DFT results

At the DFT (PBEsol) level, AlGaIn3P5 (Imm2) (+3.6% shear deformation between [100] and [010]) shows a m_e* of 0.10 m_e.